DFT-r2SCAN gives an O atom (bonded to 2 Ga and 2 Zn; 3.88 Å from the defect) at an O vacancy (charge +2; the missing O was bonded to 2 In and 2 Zn; nearest metals In at 2.4 Å, Zn at 2.4 Å, In at 2.4 Å, Zn at 2.5 Å and Zn at 3.2 Å) in a-InGaZnO4 (cooling rate 270 K/ps) (remark: not checked against measurements; a learned potential made the glass; without the cell's charged background, about 0.2 eV higher per unit of positive charge; with the core hole its sign may differ) an initial-state O 1s core-level binding energy shift relative to the O average in the defect-free film of 0.46 eV and an initial-state O 1s core-level shift (CLS) from the same atom's binding energy in the pristine structure of 0.07 eV.
DFT-HSE06 predicts that an O interstitial in polar orthorhombic hafnia in No. 29 (charge +1, spin 1/2, about C1 symmetry, nucleus: O with 3 Hf at 2.06 to 2.16 Å, 3.38 Å from the atom with the most spin) (remark: this charge is never the stable one; the electron may be partly the host's own) has a ¹⁷O hyperfine coupling (A_xx + A_yy + A_zz)/3 of -4.42 MHz, a ¹⁷O anisotropic HFCC A_aniso (A∥ = A_iso + 2A_aniso) of -3.98 MHz, a nuclear quadrupole coupling constant of ¹⁷O of 1.84 MHz, an asymmetry parameter of the electric-field-gradient (EFG) tensor of 0.59, a ∫(ρ↑ − ρ↓) dV over the atom's Voronoi cell of 0.022 electrons and an integrated s spin density inside the atomic PAW sphere of 0.001 electrons.
r²SCAN+rVV10//rev-vdW-DF2 gives surface decomposition of SiCl3F* to SiCl2F* + Cl* on the Si termination of tetragonal-phase MoSi2(112) (remark: the same calculation in rev-vdW-DF2 missed its lab check) an activation energy from the adsorbed reactant of 0.71 eV and a transition-state energy relative to the gas-phase reactant of 0.31 eV.
r²SCAN-D4//ωB97X-D3(BJ) predicts that gaseous TaI (name: tantalum monoiodide) (remark: not checked against measurements; includes a large, rough spin-orbit shift; probably a little low, as the bonds to iodine come out too short) has a vertical detachment energy (VDE) of the anion of 1.59 eV.